DFT results

- LaB5C (P4mm), (110) surface: r²SCAN specific surface energy 1.16 J/m2